Computed values

PbSnAs2 (R3m), +0.8% biaxial strain in the (0001) plane; r²SCAN; theoretical Eg: 0.2 eV
cadmium selenite (Pnma), +1.12% [010]/[100] shear strain; HSE06@PBE; theoretical Eg: 4.6 eV